Calculated properties

Within r2SCAN, Sn₂GaV₂ [#64] is found to have a slope of ln(magnetic moment) vs. ln(volume) of 4.53 and a bulk modulus of 99.6 GPa. GaY₂La [#123] was studied in r2SCAN, where its slope of ln(magnetic moment) vs. ln(volume) equals 0.91 and its bulk modulus equals 44.1 GPa. Within r2SCAN, ZnFe₈Hf₃ [#160] is found to have a slope of ln(magnetic moment) vs. ln(volume) of 1.14 and a bulk modulus of 142 GPa. AlGaFe [#47] was studied in r2SCAN, where its slope of ln(magnetic moment) vs. ln(volume) equals 1.57 and its bulk modulus equals 108 GPa.